Simulation summary

We ran r²SCAN+rVV10 on Cs2CdPdBr6 (Fm-3m) and found that its mass density is 5.12 g/cc, its cohesion energy is 2.88 eV/atom and its DOS at E_F is 0.069 per eV per atom.
We ran r2SCAN meta-GGA on Tm2AuSi3 (Imm2) and found that its average volume per atom is 19.1 Å^3/atom.
When cotunnite HfO2 (Pnma) is calculated with HSE06 hybrid DFT, the calculated E_g is 5.01 eV. Measurements on HfO2 (amorphous) find a band gap of 5.7 eV (electron energy loss spectroscopy).
We ran r²SCAN+rVV10 on Li3RhSi (Cmcm) and found that its magnetization M is 0.00 μB per atom.